First-principles data

Crystal & System & Functional & Remark & Result \\
\hline
(111) surface of TiN with a full oxygen overlayer where the next nitrogen layer would lie and hydrogen on every third oxygen atom & surface O atom (bonded to 3 Ti, and to Al of the adsorbate; 0.1 Å above the adsorbate-free surface's top heavy atom) beside intact adsorbed AlMe2Cl, surface coverage 1.08 nm⁻² & r2SCAN on r2SCAN+rVV10 geometries & an idealized termination & initial-state Bader charge of O (no core hole) -1.44 e; atoms-in-molecules (AIM) charge on O with the core vacancy present and its charge counted -0.91 e \\
polar orthorhombic HfO₂ containing Si on 6.25% of cation sites and uncompensated V_O on 3.12% of O sites & fully relaxed, single Hf₃₀Si₂O₆₂ SQS & r²SCAN & not checked against measurements & polycrystalline bulk modulus in the Hill approximation 204 GPa; VRH shear modulus 101 GPa \\
breaking of the Si–O bond by aqueous H₃PO₄ in a Si(NHSiH₃)(OSiH₃)(OH)-OSiH₃ cluster representing silicon oxynitride & 3 additional explicit water molecules, 1 M etchant, associative mechanism & r2SCAN-D4/SMD//B3LYP-D4 & this method missed its lab check; no saddle was found, so a constrained structure stands in for it & Gibbs energy of activation Δ‡G for TS1 measured from the isolated reactants (formation of the Si-O bond, 25 °C) 48.3 kJ mol⁻¹ \\
the aqueous cleavage of the Si-N bond of Si(NHSiH3)2(OH)-NHSiH3 (a cluster model of silicon nitride) by HCl & 3 further explicit waters, etchant at 1 mol/L, its parts already together, associative path & LC-ωPBE-D3(BJ)/SMD//B3LYP-D4 & this method missed its lab check & Gibbs free energy of association of the separated reactants into the reactant complex at 25 °C 3.5 kJ mol⁻¹; Gibbs energy of activation Δ‡G for TS1 measured from the isolated reactants (formation of the Si-Cl bond, 25 °C) 42.1 kJ mol⁻¹; Gibbs free energy of the intermediate (adduct) relative to the separated reactants at 25 °C 34.3 kJ mol⁻¹; ΔG of TS2 vs. separated reactants (Si–N cleavage, 25 °C) 47.1 kJ mol⁻¹; ΔG of the product complex vs. separated reactants (25 °C) 15.0 kJ mol⁻¹ \\
gas-phase dissociation GeMe(OH)2 → GeMe(OH) + OH & - & r2SCAN-D4//ωB97X-D3(BJ) & not checked against measurements & bond dissociation energy at 0 K 2.84 eV \\
the gas-phase dissociation MnOF2⁺ → MnF2⁺ + O & - & ωB97M-V//ωB97X-D3(BJ) & not checked against measurements; unsure, as CCSD(T) disagrees; spin-contaminated & dissociation energy (T = 0 K) 2.04 eV \\
amorphous InGaZnO₄ generated with a cooling rate of 270 K/ps & Ga atom (bonded to 4 O; 3.86 Å from the defect) at interstitial H (charge -1; as H on metal; nearest metals Ga at 1.6 Å, Zn at 3.0 Å, In at 3.0 Å, Zn at 3.1 Å and Ga at 3.2 Å) & HSE06 on r2SCAN geometries & such values missed their lab check; a learned potential made the glass; usually not the lowest form at this charge; includes a lasting rearrangement of the glass; the sign means little, as η is near 1 & nuclear quadrupole coupling constant C_Q of ⁷¹Ga -19.4 MHz \\
MeCN adsorbed on bare Cu(111) & adsorbed without dissociation, 1.14/nm² & vdW-DF2 & - & shortest adsorbate–surface N–Cu distance 2.18 Å \\